tetragonal Ac2 Hf1 N2 Te2 (I4/mmm, tetragonal); SevenNet-0 (machine-learned potential); lowest optical phonon frequency at Γ (imaginary shown as negative) 46.25 cm^-1
tetragonal Cu1 Ir3 La2 Zn4 (P4̄m2, tetragonal); PBEsol; lowest optical phonon frequency at Γ (imaginary shown as negative) 44.25 cm^-1
tetragonal Cu6 Mn1 Ta1 (P4/mmm, tetragonal); PET-OMat-S (machine-learned potential); lowest optical phonon frequency at Γ (imaginary shown as negative) -58.85 cm^-1
trigonal Co6 Ge4 Pt1 (P3m1, trigonal); PBEsol; lowest optical phonon frequency at Γ (imaginary shown as negative) 51.07 cm^-1